{"compound": "NbCoIrZn", "space_group": "F-43m", "method": "r2SCAN", "largest spin moment within a sphere [μB]": 1.59}
{"compound": "Mg4NiIn", "space_group": "C2/c", "method": "r2SCAN", "nearest neighbours (Mg–Ni) [Å]": 2.56, "nearest neighbours (Mg–In) [Å]": 2.96}